mBEEF run on hexagonal Ge2 In1 La6 (space group P-62m) finished: density of states within about 0.4 eV of the Fermi energy = 0.991 states/eV per atom
DFT (PBEsol) run on rhombohedral Ba6 Mg7 (space group R-3m), point defect V_Ba (q = 0) (14-fold site), periodic cell with 26 atoms finished: density of states within about 0.4 eV of the Fermi energy = 1.036 states/eV per atom
HISS run on monoclinic Ge4 La1 Rh2 Y1 (space group C2/m), point defect Ge_i (q = 0), periodic cell with 32 atoms finished: density of states within about 0.4 eV of the Fermi energy = 0.239 states/eV per atom
HSE06 hybrid DFT run on monoclinic Al1 As1 Ga3 N3 (space group Pm) finished: density of states within about 0.4 eV of the Fermi energy = 0.030 states/eV per atom